First-principles data

Q: What does ωB97M-V//r2SCAN+rVV10 give for the reaction O-Si(nPr)Cl2* + H2O + H2O → O-Si(nPr)Cl(OH)* + HCl + H2O (co-reactant's ligand exchange; following O-H* + Si(nPr)Cl3 → O-Si(nPr)Cl2* + HCl; the grafted Si is bonded to one O of the surface) on α-cristobalite SiO2(101) with 4.9 single Si-OH groups per nm² (lateral cell area of 1.63 nm²) (remark: r2SCAN+rVV10 missed its lab check on barriers; a higher saddle may lie on the way; a lower path may exist)?
A: The energy barrier measured from the adsorbed state is 0.86 eV, the apparent activation energy (TS relative to the separated reactants) is -0.26 eV, the reverse activation barrier measured from the adsorbed final state is 0.72 eV and the max(E_j − E_i) over all states i and later states j of the reaction path, including the desorbed state is 0.96 eV.

Q: What does RPBE//r2SCAN+rVV10 give for the etch step *RuO2Cl + *Cl → RuO2Cl2(g) (the Ru is an adatom, and takes Cl from the terrace) on Ru(0001) with 4.0 Cl per nm² on its terrace (1.01 nm² cell) (remark: not checked against measurements; a higher saddle may lie on the way)?
A: The E_a is 0.66 eV, the reverse reaction barrier with the products still adsorbed is 0.21 eV and the largest cumulative energy rise from any state to a later one on the reaction and desorption pathway is 3.45 eV.

Task: estimate the ωB97M-V//r2SCAN+rVV10 result for the reaction benzotriazole → C6H4N3* + H* (by N-H scission, opening one of the surface's Si-N bonds) on a-Si3N4 with 4.3 NH2/nm² and 4.3 NH/nm² (slab cell with a surface area of 1.16 nm²) (remark: r2SCAN+rVV10 missed its lab check on barriers; its edge-sharing tetrahedra may be unusually reactive; one patch of a glass that a learned potential made; the slab has a lower form).
Answer: reaction barrier from the adsorbed state 0.58 eV and apparent barrier (transition state vs. separated reactants) -0.56 eV

Task: estimate the rev-vdW-DF2//r2SCAN+rVV10 result for the reaction SiH3Cl(g) → SiH2Cl* + H* (dissociative adsorption) at neighbouring atoms of two dimers in one row (bare Ge and bare Ge) on bare Si(001)-2×1 surface (lateral cell area of 2.36 nm²) (remark: r2SCAN+rVV10 missed its lab check on barriers; a state with two lone dangling bonds may have a lower, spin-polarized form).
Answer: energy barrier measured from the adsorbed state 0.50 eV, apparent activation energy (TS relative to the separated reactants) 0.14 eV, barrier for the reverse reaction 1.20 eV and overall kinetic barrier (largest cumulative energy climb between any state and a later one) 0.50 eV